Calculated properties

formula & symmetry & theory & computed direct band gap [eV] \\
\hline
MgGeP$_2$O$_8$ & C2/m & r2SCAN-L & 3.784 \\